Computed values

[r2SCAN with HSE06 band edges] barium scandium oxide Ba3Sc4O9 in R-3m, Zr-for-Sc substitution (Zr_Sc), 6c site (0, 0, 0.16), most favorable growth conditions for this defect: ΔHf (EF = E_VBM + Eg/2) = -1.16 eV
[r2SCAN with HSE06 band edges] cubic perovskite CsCaF3 in Pm-3m, Ca on Cs's site, in the growth that favours it most: ΔHf (EF = E_VBM + Eg/2) = -0.92 eV
[r2SCAN with HSE06 band edges] potassium cadmium oxide K2CdO2 in Pbcn, In-for-Cd substitution (In_Cd), at the defect's most favorable μ limit (remark: further charges may be stable): ΔHf (EF = E_VBM + Eg/2) = -0.36 eV
[r2SCAN with HSE06 band edges] ZnC2O4 in P21/c, H interstitial defect (H_i), at the defect's most favorable μ limit: ΔHf (EF = E_VBM + Eg/2) = 1.24 eV